Simulation summary

CoNi2Cu3 (space group Pmmm) by MACE-MPA-0 (machine-learned potential) => Voigt–Reuss–Hill shear modulus 75.18 GPa, E_VRH 196.6 GPa, VRH Poisson's ratio 0.307, longitudinal sound speed in the polycrystalline material 5.513 km/s, polycrystalline transverse sound velocity 2.908 km/s, Debye temperature from elastic constants 429.8 K
RuPt2RhNi2 (space group C2) by SevenNet-0 (machine-learned potential) => Voigt–Reuss–Hill shear modulus 58.11 GPa, E_VRH 162.1 GPa, maximum zone-centre vibrational frequency of the computational cell 228.3 cm-1, E_mix (ref. RuRh3Ni2 and RuPt3Ni2, both C2/m) -10.42 meV atom⁻¹, VRH Poisson's ratio 0.394, longitudinal sound speed in the polycrystalline material 4.790 km/s
β-HgS (space group F-43m) by AM05 (remark: doubtful) => Voigt–Reuss–Hill shear modulus 13.84 GPa, E_VRH 38.45 GPa, stiffness matrix element C11 66.46 GPa, stiffness matrix element C12 53.47 GPa, stiffness matrix element C44 22.83 GPa, VRH Poisson's ratio 0.389; vs measured: C11 = 81.3 GPa (β, 300 K), C12 = 62.2 GPa (β, 300 K), C44 = 26.4 GPa (β, 300 K)
CrFeB8 (space group P2/m) by MACE-MPA-0 (machine-learned potential) => Voigt–Reuss–Hill shear modulus 201.3 GPa, E_VRH 485.4 GPa, VRH Poisson's ratio 0.206, longitudinal sound speed in the polycrystalline material 11.08 km/s, polycrystalline transverse sound velocity 6.744 km/s, Debye temperature from elastic constants 1144 K
Sb2SeTe2 (space group Pm) by PET-OMat-S (machine-learned potential) => Voigt–Reuss–Hill shear modulus 7.41 GPa, E_VRH 18.72 GPa, VRH Poisson's ratio 0.263, longitudinal sound speed in the polycrystalline material 2.007 km/s, polycrystalline transverse sound velocity 1.139 km/s, Debye temperature from elastic constants 116.9 K
Zn2SeO (space group Cmmm) by SevenNet-l3i5 (machine-learned potential) => Voigt–Reuss–Hill shear modulus 21.76 GPa, E_VRH 59.19 GPa, maximum zone-centre vibrational frequency of the computational cell 452.6 cm-1, E_mix (ref. ZnO and ZnSe, both P42/mnm) 98.14 meV atom⁻¹, VRH Poisson's ratio 0.360, longitudinal sound speed in the polycrystalline material 4.396 km/s
MnCo (space group P4/mmm) by MEAM (force field) => Voigt–Reuss–Hill shear modulus 58.37 GPa, E_VRH 157.7 GPa, VRH Poisson's ratio 0.351, longitudinal sound speed in the polycrystalline material 5.540 km/s, polycrystalline transverse sound velocity 2.657 km/s, Debye temperature from elastic constants 394.8 K
CuAu-I Ga0.5Al0.5As by GFN1-xTB (tight binding) => Voigt–Reuss–Hill shear modulus 29.14 GPa, E_VRH 75.53 GPa, VRH Poisson's ratio 0.296, longitudinal sound speed in the polycrystalline material 4.734 km/s, polycrystalline transverse sound velocity 2.548 km/s, Debye temperature from elastic constants 298.6 K